Al_i at the Si core of the Lomer edge dislocation in cubic SiC (space group F-43m) (Burgers vector 1/2⟨110⟩, line along ⟨110⟩, glide plane (001), core structure: 5/7 ring, one defect per 12.3 Å of line) was studied in dielectric-dependent r²SCAN hybrid on r²SCAN geometries (remark: the same calculation in r2SCAN missed its lab check in Si; the crystal between the cell's cores is strongly sheared), where its defect–dislocation binding energy at midgap E_F, q = +1 at the core and q = +3 in the bulk, positive for attraction equals 3.27 eV.
Substitutional Se on the N site at a pure-screw threading dislocation (b = c) in hexagonal AlN (space group P6₃mc) (Burgers vector b = [0001], ξ ∥ [0001], most stable core structure found, defect spacing of 10.0 Å along the dislocation line) was studied in r2SCAN (remark: this method missed its lab check in Si), where its defect–dislocation binding energy for q = +1, positive for attraction equals 4.15 eV and its defect–dislocation binding energy for q = 0, positive for attraction equals 5.46 eV.
Within dielectric-dependent r²SCAN hybrid on r²SCAN geometries, interstitial sodium atom at a 90° Shockley partial dislocation in cubic Si (space group Fd-3m) (Burgers vector 1/6⟨112⟩, line along ⟨110⟩, glide plane (111), core structure: glide set, with the single-period reconstruction, one defect per 15.4 Å of line) (remark: the same calculation in r2SCAN missed its lab check; the clean core has a lower form, which was corrected for) is found to have a defect–dislocation binding energy for q = +1, positive for attraction of 1.34 eV.
Cu_i at the Ga core of the Lomer edge dislocation in cubic GaAs (space group F-43m) (Burgers vector 1/2⟨110⟩, line along ⟨110⟩, glide plane (001), core structure: 5/7 ring, one defect per 16.0 Å of line) was studied in r2SCAN (remark: this method missed its lab check in Si; includes the potential of a charged line, which depends on the cell; the crystal between the cell's cores is strongly sheared), where its E_b to the dislocation (E_b > 0 attractive), E_F − E_VBM = 0.24 eV equals 0.88 eV and its E_b to the dislocation (E_b > 0 attractive), E_F − E_VBM = 0.37 eV equals 0.88 eV.
Zn_Ta at a ⟨100⟩-type edge dislocation in cubic Ta (space group Im-3m) (b = ⟨100⟩, line direction ⟨011⟩, slip plane (011), defect spacing of 9.3 Å along the line) was studied in PBEsol (remark: the same calculation in r2SCAN missed its lab check), where its dislocation binding energy E_b (E_b > 0 means attraction) equals 1.43 eV.
Within r2SCAN, Ga-site Mg in the core of the 30° Ga-core Shockley partial in cubic GaSb (space group F-43m) (Burgers vector 1/6⟨112⟩, line along ⟨110⟩, glide plane (111), core structure: glide set, with its core atoms paired along the line, one defect per 17.3 Å of line) (remark: this method missed its lab check in Si; includes the potential of a charged line, which depends on the cell) is found to have a defect–dislocation binding energy for q = -1, positive for attraction of 0.22 eV.
Within r2SCAN, Sb-site S in the core of the 30° Sb-core Shockley partial in cubic AlSb (space group F-43m) (Burgers vector 1/6⟨112⟩, line along ⟨110⟩, glide plane (111), core structure: glide set, with its core atoms paired along the line, one defect per 17.5 Å of line) (remark: this method missed its lab check in Si; includes the potential of a charged line, which depends on the cell) is found to have a defect–dislocation binding energy at midgap E_F, q = -1 at the core and q = +1 in the bulk, positive for attraction of 1.66 eV, a defect–dislocation binding energy for q = +1, positive for attraction of 0.27 eV and a defect–dislocation binding energy for q = -1, positive for attraction of 2.60 eV.